DFT results

compound	symmetry	method	result
orthorhombic Mo<sub>5</sub>TaV<sub>2</sub>W	Cmc2<sub>1</sub>, #36	r2SCAN	closest V–W contact distance 2.66 angstrom; closest V–Mo contact distance 2.68 angstrom; nearest-neighbour spacing d(Mo–Mo) 2.69 angstrom; closest W–Mo contact distance 2.70 angstrom; closest Ta–V contact distance 2.72 angstrom
monoclinic C<sub>4</sub>N<sub>3</sub>Ti<sub>8</sub>	C2/m, #12	r2SCAN	closest Ti–C contact distance 2.07 angstrom; closest Ti–N contact distance 2.12 angstrom
monoclinic Cs<sub>2</sub>K<sub>2</sub>O<sub>6</sub>RbRe	C2/m, #12	r2SCAN	closest Re–O contact distance 1.90 angstrom; closest K–O contact distance 2.73 angstrom; closest Rb–O contact distance 2.75 angstrom; closest Cs–O contact distance 2.84 angstrom
tetragonal CuFeTi<sub>4</sub>	P4/mmm, #123	r2SCAN	closest Ti–Fe contact distance 2.55 angstrom; closest Ti–Cu contact distance 2.70 angstrom